## Ir2Ca4Si (No. 123)
r2SCAN results
volume: 23.7 Å³ per atom

## Be2MgTe3 (No. 9)
r²SCAN+rVV10 results
bulk modulus B0: 51 GPa

## Pt2Ti3C2 (No. 166), (0001) slab
RPBE results
remark: on (0001), next to Pt
Ea(H2O(g) dissociative adsorption, RPBE): 1.54 eV
transition-state energy ETS for dissociative adsorption of H2O with the RPBE functional: 1.54 eV

## PdGe2 (No. 64)
PBEsol results
volume: 17.1 Å³ per atom

## In5NaSe8 (No. 216)
r²SCAN+rVV10 results
formation energy from the elements: -0.74 eV per atom

## ordered Cd0.25Zn0.75O (No. 156)
the study of doping limits (r²SCAN, against HSE06's band edges) results
n-type Fermi-level pinning position below the conduction band edge: -1.76 eV
EF − EV at the p-type doping limit: 0.33 eV
lesser of the p-type doping limit above EV and the n-type doping limit below EC: -1.76 eV

## Sr3TeO6 (No. 14)
r²SCANh results
formation energy from the elements: -2.55 eV per atom

## Pd3PtAs8 (P21/c)
r²SCAN+rVV10 results
formation energy from the elements: -0.42 eV per atom

## Ni3Mg10O16 (No. 8), (10-1) slab, treated as non-magnetic
r2SCAN results
E_surf: 1.12 J m-2

## Ag14Li3IBr18 (No. 8)
DD-RSH-CAM with spin-orbit coupling results
theoretical DD-RSH-CAM Eg(min. direct) − Eg(fundamental): 0.01 eV

## VCu3Te4 (No. 156)
r²SCAN+rVV10 results
density: 6.49 g cm⁻³
ΔE vs. competing phases: 130 meV per atom
cohesive energy of the solid: 3.56 eV per atom
N(EF): 0.77 per eV per atom

## Co3ScB2 (No. 191), (11-21) slab, treated as non-magnetic
PBEsol results
E_surf: 2.82 J m-2